Computed values

| Compound | Space group | Functional | V/N [Å^3/atom] |
|---|---|---|---|
| VMo2CrO6 | R3 | r²SCAN+rVV10 | 10 |
| BaHgGa2Al | I-4m2 | HSE06 hybrid DFT | 24 |
| Pb2ScTaO6 (lead scandium tantalate) | P4/mmm | GGA-PBEsol | 13 |
| WVZrSi6 | Fmm2 | r2SCAN meta-GGA | 14 |
| ScNiAl2 | Cmcm | DFT-LDA | 15 |
| Au2BeSiS4 | I-4 | r²SCAN+SOC | 19 |
| SnSi2Ge3N8 | Pm | DFT-LDA | 12 |
| GaB3P2Sb2 | Cmm2 | r2SCAN meta-GGA | 17 |